- Pt3Zn2 in P-3m1, (10-11) surface: RPBE (remark: on (10−11), nearest to Pt) dissociative adsorption barrier of gas-phase O₂ (RPBE) 0.02 eV
- Pd6Ag5Sb in Pmmm, (113) surface: RPBE (remark: on (113), next to Pd and Sb) dissociative adsorption barrier of gas-phase O₂ (RPBE) 0.69 eV, dissociation barrier of adsorbed O₂ (RPBE) 0.77 eV, transition-state energy E_TS for dissociative adsorption of O₂ with the RPBE functional 0.695 eV
- MgAg6Zn6 in R-3, (21-31) surface: RPBE (remark: on (21−31), with the saddle 1.40 eV below the gas) dissociative adsorption barrier of gas-phase O₂ (RPBE) 0.00 eV
- (010) Ag₃CdIn surface in P2₁/m, no. 11: RPBE (remark: on (010), with the saddle 0.04 eV below the gas) dissociative adsorption barrier of gas-phase O₂ (RPBE) 0.00 eV